Simulation summary

r²SCAN+rVV10 gives tetragonal Cu<sub>3</sub>Rb<sub>4</sub>Br<sub>10</sub> [I4/mmm, tetragonal] a total magnetic moment per atom of 0.0 μB per atom.

r²SCAN predicts that monoclinic Pt<sub>6</sub>Pd<sub>2</sub>Ni [C2/m, monoclinic] has a ρ × λ (worst axis) of 12.0 ×10⁻¹⁶ Ω m² and a transport spin polarization of 15 %.

r²SCAN predicts that orthorhombic PdNiGe<sub>2</sub> [Pmn2<sub>1</sub>, orthorhombic] has an enthalpy of formation of -0.3 eV atom⁻¹.

r²SCAN predicts that monoclinic ZnPdSr<sub>3</sub> [P2<sub>1</sub>/m, monoclinic] has a second-order elastic constant C<sub>11</sub> of 44.1 GPa, a second-order elastic constant C<sub>12</sub> of 15.6 GPa, a second-order elastic constant C<sub>13</sub> of 9.6 GPa, a second-order elastic constant C<sub>22</sub> of 38.7 GPa, a second-order elastic constant C<sub>23</sub> of 19.4 GPa and a second-order elastic constant C<sub>33</sub> of 28.2 GPa.

r²SCAN shifted to the HSE06 gap predicts that NASICON NaSn<sub>2</sub>P<sub>3</sub>O<sub>12</sub> [R-3c, rhombohedral] has a direct absorption edge (α = 1 μm⁻¹) of 6.54 eV, a calculated offset of the absorption onset above the band gap of 1.18 eV, a direct absorption edge (α = 10 μm⁻¹) of 7.07 eV, an absorption coefficient at 589 nm from direct transitions of 0.00 per μm and an ideal solar conversion efficiency of a 0.5 micron thick PV cell without phonon-assisted absorption of 0.0 %.

r²SCAN+rVV10 predicts that PdSnI4 [C2/c] has a tin electric field gradient (V<sub>zz</sub>) of 4.60 ×10²¹ V/m² and a η of the EFG at Sn of 0.42.

r²SCAN gives Ta4V2Au3C3 [C2/c] an enthalpy of formation of -0.5 eV atom⁻¹.

r²SCAN+rVV10 gives monoclinic Zn<sub>2</sub>O<sub>2</sub>F<sub>4</sub> [C2/m, monoclinic] a Pugh ratio (K/G) of 2.15, a longitudinal acoustic velocity of 3.32 km/s, a v<sub>t</sub> of 1.78 km/s, an average sound velocity of 1.99 km/s, a Debye temperature θ<sub>D</sub> of 239 K and a theoretical minimum κ<sub>L</sub> of 0.63 W/(m K).